First-principles data

HSE06 gives SnMnN2 (Pna21) an average volume per atom of 14.1 Å3/atom.

vdW-DF-cx predicts that TiTe5 (Cmcm) has an average volume per atom of 30.7 Å3/atom.

r²SCAN+rVV10 predicts that SiO4S (Pnma) has an average volume per atom of 14.0 Å3/atom.

r2SCAN predicts that AlAgSi2As4 (I-4) has an average volume per atom of 22.3 Å3/atom.

r2SCAN gives Hf6Al7 (R-3m) an average volume per atom of 18.1 Å3/atom.

r²SCANh predicts that LaN3F2 (P21/m) has an average volume per atom of 16.1 Å3/atom.

HSEsol gives CsYSnS4 (P-1) an average volume per atom of 30.1 Å3/atom.

r²SCAN+rVV10 predicts that SnHgAg2Te2Se2 (C2) has an average volume per atom of 30.2 Å3/atom.